When the reaction SbH3(g) → SbH2* + H* (dissociative adsorption; SbH2 goes to the Ga atom and H to the As atom) at two bonded surface atoms (bare Ga and bare As) on clean GaAs(110) (1.35 nm² cell) is calculated with r2SCAN+rVV10 (remark: this method missed its lab check on barriers), the activation barrier (from the adsorbed state) is 0.97 eV, the transition-state energy (relative to the separated reactants) is 0.30 eV and the reverse barrier is 0.70 eV. When an As vacancy near the interface of HfO2 on Ga-terminated GaAs(001) (1.8 Å into the GaAs from interface 1, the upper cation-terminated (001) face of GaAs against HfO2, at a site bonded to 4 Ga) is calculated with TASK (remark: one site in one model; one charge is only metastable; the same calculation in HSE06 missed its lab check), the transition level above valence band of GaAs (+3/+1) is -0.19 eV and the transition level above valence band of GaAs (+2/+1) is -0.46 eV. When silicon incorporated on the gallium sublattice complexed with lithium incorporated on the gallium sublattice in wurtzite GaN [#186] (Q = 0, S = 1/2, point group ~Cs) is calculated with hybrid DFT (HSE06), the net spin on all the Ga atoms is -0.02 electrons, the net spin on all the Li atoms is 0.02 electrons, the net spin on all the N atoms is 1.00 electrons and the net spin on all the Si atoms is 0.00 electrons. We ran r2SCAN+rVV10 on a single Pd adatom at an A step (with a square microfacet) of Ir(111) (remark: this method missed its lab check on barriers) and found that its hopping barrier on the upper terrace is 0.207 eV, its hopping barrier along the step's foot is 0.658 eV, its barrier for descending the step by a hop, from its upper edge is 0.487 eV and its Ehrlich-Schwoebel barrier by a hop (descent saddle less terrace saddle) is 0.229 eV. When gaseous GeCl(NMe2)2 (name: chlorobis(dimethylamido)germanium) is calculated with G0W0@ωB97X-D3(BJ)//ωB97X-D3(BJ) (remark: not checked against measurements), the binding energy of occupied level 13 (counted from the highest, with levels of like energy grouped) is 14.5 eV, the binding energy of occupied level 14 (counted from the highest, with levels of like energy grouped) is 15.2 eV, the binding energy of occupied level 15 (counted from the highest, with levels of like energy grouped) is 15.5 eV, the binding energy of occupied level 16 (counted from the highest, with levels of like energy grouped) is 15.8 eV, the binding energy of occupied level 17 (counted from the highest, with levels of like energy grouped) is 16.1 eV and the binding energy of occupied level 18 (counted from the highest, with levels of like energy grouped) is 17.4 eV. When In2O3:Tl (Ia-3, [Tl] = 4.8×10²⁰ cm⁻³, 1.56% of In sites) (ordered array of neutral impurities, 6 nearest-neighbor O, pure host's r2SCAN lattice, local symmetry 2, spin-orbit coupling neglected) is calculated with LAK on r2SCAN geometries (remark: not checked against measurements; another form is close in energy, and other methods may prefer it), the dopant scattering potential for electrons (rms matrix element times cell volume, between states 0.54 Å⁻¹ apart and 0.99 eV from the band edge) is 100 eV Å³. When an In atom (bonded to 5 O at 2.07 to 2.21 Å) in a-InGaO (In:Ga = 1:1) (defect-free, melt-quenched sample 5) is calculated with DFT (r2SCAN) (remark: such values missed their lab check, which had only other elements; a learned potential made the glass), the quadrupole coupling C_Q of ¹¹⁵In is 294 MHz and the field-gradient asymmetry η is 0.33. When zinc on the gallium site complexed with tin incorporated on the gallium sublattice in ZnGaInO4 [#10] (Ga and Zn ordered in rows, charge +1, spin 1/2, about C1 symmetry, nucleus: Ga with 5 O at 1.85 to 2.15 Å, 1.94 Å from the atom with the most spin) is calculated with PBEsol on HSE06 geometries (remark: the isotropic part lacks core polarization), the isotropic ⁶⁹Ga hyperfine coupling a is -45.3 MHz and the axial ⁶⁹Ga hyperfine coupling b (A∥ = a + 2b) is -0.48 MHz. When hafnium incorporated on the aluminum sublattice complexed with calcium incorporated on the aluminum sublattice in alpha-Al2O3 (charge +1, spin 1/2, about C1 symmetry, nucleus: O with 4 Al at 1.84 to 1.98 Å, 2.79 Å from the atom with the most spin) is calculated with PBEsol on HSE06 geometries, the isotropic ¹⁷O hyperfine coupling a is -2.15 MHz, the axial ¹⁷O hyperfine coupling b (A∥ = a + 2b) is -5.86 MHz, the quadrupole coupling eQVzz/h of ¹⁷O is 1.81 MHz and the net spin on the atom (in its Voronoi cell) is 0.035 electrons. When F elimination from adsorbed SiF2CH3 to adsorbed SiFCH3 on Si-terminated ZrSi2(021) (lattice axes c < a < b) is calculated with r2SCAN+rVV10//rev-vdW-DF2 (remark: not checked against measurements), the reaction energy (each species adsorbed separately) is 0.07 eV. When an interstitial palladium atom in ordered Hf0.5Zr0.5O2 [#2] (alloy with ordered site occupancies) is calculated with r2SCAN with HSE06 band edges (remark: a lower state may be missing; less sure for a partly filled d or f shell; a charge may not be stable; the carriers may be the host's own; the host's gap may be too narrow), the transition level above valence band (-2/-3) is 5.37 eV and the transition level below conduction band (-2/-3) is 0.01 eV. When nitrogen vacancy near the Si3N4/GaN(1-100) interface (d = 2.5 Å from interface 2 into a-Si3N4, local coordination 3 × Si) is calculated with TASK (remark: one site in one model; the same calculation in HSE06 missed its lab check), the effective correlation energy U (charge +1) is 2.72 eV and the effective correlation energy U (charge 0) is 0.70 eV. When SiH3SiH2SiH2 adsorbed on Co/Si-terminated CoSi(100) precovered with 3.2 Me-amd per nm² (1.56 nm² cell, Me-amd: N,N'-dimethylacetamidinate) is calculated with RPBE//rev-vdW-DF2 (remark: the same calculation in rev-vdW-DF2 missed its lab check on clean surfaces; an adsorbate has partly split; an adsorbed state may be short-lived; the layer has a lower arrangement that the search missed; the clean surface was searched harder than the layer; the clean surface's cell may differ in width), the change in adsorption energy from the clean surface (positive if weaker) is 3.18 eV. We ran ωB97M-V/SMD//B3LYP-D4 on aqueous etching of the B–O linkage of the cluster B(OH)F-OSi(OH)3, modelling borosilicate glass, by HF in combination with H3PO4 (associative reaction path, 1 M etchant as a preformed complex, 3 added explicit waters) (remark: this method missed its lab check) and found that its electronic energy of the reactant complex relative to the separated reactants is -49.2 kJ/mol, its electronic energy of the first transition state relative to the separated reactants (B-F forms and H transfer) is -36.2 kJ/mol, its electronic energy of the first intermediate relative to the separated reactants (adduct) is -83.9 kJ/mol, its electronic energy of the second transition state relative to the separated reactants (2 H transfers) is -56.1 kJ/mol, its electronic energy of the second intermediate relative to the separated reactants (adduct) is -92.5 kJ/mol and its electronic energy of the product complex relative to the separated reactants is -86.1 kJ/mol. When the band of the twist of CH2 bonded to C and N (mixed with the twist of CH2 bonded to two C; rock of CH2 bonded to C and N; the lower in wavenumber of 2 such; one mode per cell) at the reacting site after the step O-H* + SiMe3(NC4H8) → O-SiMe2(NC4H8)* + CH4 on amorphous SiO2 surface model (OH coverage = 4.1 nm⁻²) (simulation cell of 1.5 nm²) is calculated with rev-vdW-DF2 (remark: such values missed their lab check in r2SCAN+rVV10; one small patch, and a learned potential made the glass; the product may have lower forms), the harmonic wavenumber is 1163 cm-1. We ran RPBE//r2SCAN+rVV10 on the reaction AsH3(g) + Cl* → AsH2* + HCl(g) (exchange with a surface group; the molecule's H atom bonds to the surface group's Cl atom, and the rest of the molecule stays on the surface) at a surface Al atom on otherwise adsorbate-free AlSb(110) surface (H on an adjacent Sb, 1.61 nm² surface cell) (remark: not checked against measurements) and found that its adsorption energy before reaction (negative if bound) is -0.34 eV and its reaction energy (from the separated reactants to the separated products) is 1.22 eV. We ran RPBE ΔSCF on r2SCAN+rVV10 geometries on an O atom (in CO; bonded to C; one of 2 alike) of the adsorbed product of the step Co(C5H5)(CO)* → Co(C5H5)* + CO* (earlier: CoCp(CO)2 dissociates at its bond to CO) on clean Co(0001) surface (at a coverage of 1.19/nm²) (remark: its lab check passed, but had no case like this; the product may have lower forms) and found that its core-level O 1s binding energy (from the Fermi level, calibrated to one measured line) is 531.97 eV. We ran PBEsol on r2SCAN+rVV10 geometries on the W(110)/w-Al0.67Sc0.33N(0001)/W(110) capacitor in short circuit (8 cation planes thick, ordered alloy with zigzag chains of the rarer cation, bcc W strained to fit the film, abrupt single-domain model, with 1/3 N removed for each outermost cation at its top interface, polarized away from the top interface) (remark: the same calculation in HSE06 missed its lab check) and found that its electron barrier (interface that the polarization points away from) is 0.73 eV, its electron barrier (interface that the polarization points toward) is 1.21 eV, its hole barrier (interface that the polarization points away from) is 2.10 eV and its hole barrier (interface that the polarization points toward) is 1.63 eV. We ran hybrid DFT (HSE06) on gold incorporated on the aluminum sublattice in wurtzite AlN [#186] (charge -1, spin 1/2, about C3v symmetry, nucleus: N with 4 Al at 1.91 Å, 3.05 Å from the atom with the most spin) and found that its net p spin on the atom (in its PAW sphere) is 0.026 electrons. When an Al atom (bonded to C and 2 Cl, and to O of the surface) of intact adsorbed AlMeCl2 on Ru(0001), with a quarter layer of O in hcp hollows (2×2) (coverage 0.99 per nm²) is calculated with r2SCAN on r2SCAN+rVV10 geometries, the Bader charge of Al (ground state) is 2.35 e, the Bader charge of Al (with the core hole, counting its charge) is 2.45 e and the adsorbate's gain of Bader electrons with the core hole (which overstates the charge transfer) is 0.50. We ran DFT (r2SCAN) on a Zn atom (neighbours O at 1.85, 1.86 and 1.99 Å; nearest metal Zn at 2.86 Å; 1.99 Å from the defect) at an O vacancy (charge +2; the missing O was bonded to 3 In and 1 Zn; nearest metals Zn at 2.0 Å, In at 2.2 Å, In at 2.6 Å, Zn at 2.8 Å and In at 3.2 Å) in amorphous oxide with a metal composition of In:Ga:Zn = 2:1:2 (remark: not checked against measurements; a learned potential made the glass; without the cell's charged background, about 0.2 eV higher per unit of positive charge; with the core hole its sign may differ) and found that its initial-state Zn 1s binding-energy shift (relative to its element's mean in the defect-free film) is 0.82 eV and its initial-state Zn 1s binding-energy shift (relative to the same atom without the defect) is 0.50 eV. When PFO* dissociation to PO* + F* at the (100) surface of rhodium is calculated with RPBE//rev-vdW-DF2 (remark: not checked against measurements), the reaction energy (each species adsorbed separately) is -0.08 eV. When a Zn atom (bonded to 4 O; 3.82 Å from the defect) at an O vacancy with one H 2.6 Å away (charge -1; as H on metal; the missing O was bonded to 2 In and 1 Zn; the metals nearest to the vacant site are Zn at 1.7 Å, In at 1.7 Å, In at 1.9 Å, In at 3.2 Å and Zn at 3.7 Å) in a-InZnO (In:Zn = 1:2) is calculated with DFT (r2SCAN) (remark: such values missed their lab check; a learned potential made the glass; metals trap two of the electrons, and in HSE06 such forms are almost never as stable as charge +1), the quadrupole coupling C_Q of ⁶⁷Zn is -20.3 MHz and the field-gradient asymmetry η is 0.57. We ran DD-r2SCAN on gold incorporated on the silicon sublattice in zinc-blende Si0.5Ge0.5 (atomically ordered alloy, net magnetization 0 μB/cell (q = -1), 1 μB/cell (q = -2)) (remark: the spin is unsure; the same atoms are lower as another defect) and found that its transition level above valence band (-1/-2) is 0.94 eV and its transition level below conduction band (-1/-2) is 0.16 eV.